Calculated properties

[r²SCAN-D4/SMD//B3LYP-D4] the aqueous oxidation of the Ge-H bond of Ge(GeH3)F2-H (a cluster model of germanium) by H2O2, 3 further explicit waters, etchant at 1 mol/L, multistep oxidation (remark: this method missed its lab check; in ωB97M-V/SMD it lies below a neighboring minimum, so is no barrier from that side): Gibbs free energy of the first transition state (Ge-O bond formation and 2 H transfers) relative to the separated reactants at 25 °C = 29.3 kJ mol⁻¹
[r²SCAN-D4//ωB97X-D3(BJ)] the gas-phase ion-pair formation e⁻ + SiO → Si⁺ + O⁻ + e⁻ (remark: not checked against measurements): minimum energy thermochemically required for the reaction at 0 K = 14.84 eV
[r²SCAN+rVV10] hydrogenated amorphous silicon carbide (SiC:H) with 42% H (modelled as Si40C44H60), reaction Si-C + H2 → Si-H + H-C of one molecule with one Si-C bond, at one 1.88 Å bond picked as typical, with the attacked Si bonded to 1 H and 3 C, and the leaving C to 2 H and 2 Si at angles of 108°, 111° and 112° to the bond (remark: this method missed its lab check on reaction energies; the glass is a bond-switching model): reaction free energy ΔG (T = 25 °C, p = 1 bar for each gas) = 0.78 eV, reaction free energy ΔG (T = 400 °C, p = 1 bar for each gas) = 1.24 eV, reaction free energy ΔG (T = 900 °C, p = 1 bar for each gas) = 1.87 eV
[RPBE on r²SCAN geometries] copper dialuminide [I4/mcm, No. 140], Ga dissolved, rich limits from the elemental reference phases or the onset of spontaneous vacancy formation, neglecting secondary compound phases (remark: the same calculation in r2SCAN missed its lab check; this route is in doubt): Cu-rich equilibrium activation enthalpy of diffusion via V_Al, with its most stable site as the zero of energy = 1.59 eV, activation energy for Al-vacancy-mediated diffusion at equilibrium under Al-rich conditions, referenced to the most stable site = 1.82 eV